Simulation summary

Compound  Symmetry  Case  Method  Remark  Minimum optical phonon frequency ω_min at the Γ point (imaginary modes negative) [cm^-1]
rhombohedral SnSb2Te4  R-3m  biaxially strained by -1.2% in the (0001) plane  rVV10  -  33.01
Al4PAs3  Amm2  -  GFN1-xTB (tight binding)  -  47.90
trigonal Nb2C (diniobium carbide)  P-3m1  uniaxial [0001] strain of -3.6%, laterally clamped  DFT-PBEsol  -  163.3
rhombohedral ScLuB2O6  R-3  under uniaxial strain of +0.5% in the [0001] direction  DFT-PBEsol  -  122.0
triclinic Sn2Ag4S2Te3Se  P1  -  DFT (r2SCAN)  -  23.83
rhombohedral BiZr2NaTe2  R-3m  -  PET-OMAD-S (machine-learned potential)  -  71.38
PrMn2GeSi  I4mm  -  SevenNet-0 (machine-learned potential)  -  115.0
tetragonal PbRh4Mg4Si3  I4mm  -  DFT (r2SCAN)  -  62.76
In5GaP5As  P3m1  -1% biaxial strain in the (11-20) plane  DFT-PBEsol  -  31.21
HfNiSi2  P4/nmm  -  hybrid DFT (HSE06)  -  110.0
cubic Ca3SbBr3  Pm-3m  -  DFT (r2SCAN)  -  48.56
Ag2CdGeSeTe3  Cm  -1% uniaxial strain along [100]  SG4  -  22.42
tetragonal AuPt2Mo  P4/mmm  at the lattice parameters of MoPt2Cu  HSE12s  -  103.5
monoclinic GaCaH5  P2_1  biaxially strained by +3% in the (001) plane  DFT-PBEsol  -  57.23
orthorhombic Si2Ge3C  Imm2  external pressure of 20 GPa  hybrid DFT (HSE06)  -  62.39
orthorhombic MoTa5  Cmmm  -  DFT-PBEsol  -  93.30
tetragonal NiCo2W  P4/mmm  at the lattice parameters of TiCo2Ni  DFT-PBEsol  -  131.5
tetragonal InVO4 (indium vanadate)  I4_1/a  -  DFT (r2SCAN)  -  131.2
rock-salt niobium carbide  -  under uniaxial strain of +1.5% in the [111] direction  MEAM (force field)  -  514.4
Zr2InAl  P4/mmm  +1% biaxial strain in the (100) plane  PET-MAD-S 1.6 (machine-learned potential)  -  95.77
hexagonal Mn2Ge  P6_3/mmc  -  hybrid DFT (HSE06)  doubtful  76.23
tetragonal In5RuLu  P4/mmm  -  PET-MAD-S 1.6 (machine-learned potential)  -  67.95
rhombohedral Al4CdSb4Se  R3m  -  DFT (r2SCAN)  -  32.76
Cd4ZnSeTe4  I-4m2  -2.25% biaxial strain in the (001) plane, other dimensions held  PET-MAD-S 1.6 (machine-learned potential)  -  27.48